Computed values

Within r2SCAN+rVV10, TiGeO3 in No. 148 is found to have a phonon mean free path at which the normalized cumulative κL reaches 0.5 (BTE with r2SCAN, T = 300 K) of 150.7 nm, a r2SCAN-BTE orientationally averaged lattice thermal conductivity at 300 K in the isotopically pure limit of 12.00 W m⁻¹ K⁻¹ and a τ_4ph⁻¹/τ_tot⁻¹ for heat-carrying modes (r2SCAN-BTE, T = 300 K) of 6.5 %.
The (0001) surface of Sc2AlB2 in P-6m2 was studied in r²SCAN, where its E_surf equals 1.49 J/m2.
Within r²SCAN, the (100) ordered Cd0.25Zn0.75S surface in No. 215 is found to have an E_surf of 0.70 J/m2.
Within HSE06, Lu2CaTe4 in No. 10 is found to have a calculated Eg (direct) of 1.22 eV.
Within r²SCAN, Fe3ZnCa4Si8O24 in No. 3 is found to have a shear modulus μ of 60 GPa and a tensile modulus of 153 GPa.
IrFeSrO6 in No. 149 (start: r²SCAN) was studied in DFT (r2SCAN), where its Eg (r2SCAN starting point of G0W0) equals 0.54 eV.
Mo6NdS8 in No. 148 (wavelength: 633, thickness: 10) was studied in r2SCAN+rVV10, where its colour coordinate b* equals 3, its C* value in CIELAB colour space equals 3, its solar absorption efficiency of a flat surface equals 60 %, its visible light transmittance of a film 10 nm thick equals 27 %, its hyperbolic window width ΔE equals 0.00 eV and its polarization contrast in reflectance at 633 nm equals 3 points.
Within PBEsol, with HSE06's band energies, WSe2 in No. 160 is found to have a hole transport lifetime τtr of 160 fs, a μh along c (tetragonal, trigonal or hexagonal) of 230 cm²/Vs, a μp along the axis of maximum hole mobility, from full matrix elements of 500 cm²/Vs, a magnitude of the Seebeck coefficient at a hole concentration of 10¹⁸ cm⁻³ in that model of 410 μV/K, a density of states effective mass m*d of holes from HSE06 bands of 0.69 m_e and a μe ⊥ c (tetragonal, trigonal or hexagonal) of 1300 cm²/Vs.